Computed values

GGA-PBEsol predicts that an In substitutional on Sn (site 2 of 2) in trigonal Ge3SiSn2 [P3m1, #156] (with 5.56% indium) has a density of electronic states g(E) within roughly 0.4 eV on either side of the Fermi level of 0.111 states/eV per atom.
r2SCAN meta-GGA predicts that a Ge substitutional on In in tetragonal AgCuIn4 [I422, #97] (with 25% germanium) has a density of electronic states g(E) within roughly 0.4 eV on either side of the Fermi level of 0.306 states/eV per atom.